Calculated properties

Formula; Space group; Theory; Density [g/cm³]
U(HPO₃)₂; P3̄m1; r2SCAN+rVV10; 4.44